Simulation summary

Q: What does LDA give for Ca2MgTe3 (space group Cmcm) (remark: doubtful: it includes the strain energy of another functional's geometry)?
A: The energy of mixing ΔE$_{mix}$ (reference states: MgTe and CaTe, both in space group P63mc) is 28.98 meV atom⁻¹.

Task: estimate the r2SCAN result for CaMg$_2$Te$_3$ (space group Cmcm) (remark: doubtful: the cell and its end members may not have kept one structure).
Answer: energy of mixing ΔE$_{mix}$ (reference states: MgTe and CaTe, both in space group P63mc) 72.97 meV atom⁻¹